Within TPSS, ScZrRuCo (P4mm) (-2.4% biaxial strain in the (100) plane) is found to have a calculated bandgap of 0.00 eV. In3Au6BiSb2 (indium gold bismuth antimonide) (P1) was studied in r²SCAN, where its calculated bandgap equals 0.00 eV. Within r2SCANh, BaB2TiO6 (R-3) (in the BaB2HfO6 lattice) is found to have a calculated bandgap of 3.53 eV. Within HSE, Ba2GeS4 (Ama2) is found to have a calculated bandgap of 3.73 eV.